Simulation summary

With r2SCAN meta-GGA, we obtain for BaWTeO5F2 (space group P2_1/c) a vibrational contribution to the free energy at 50 K of 60 meV per atom, a vibrational contribution to the free energy at 100 K of 57 meV per atom, a vibrational contribution to the free energy at 200 K of 44 meV per atom, a vibrational contribution to the free energy at 298 K of 22 meV per atom, a vibrational contribution to the free energy at 600 K of -81 meV per atom and a vibrational contribution to the free energy at 1000 K of -274 meV per atom.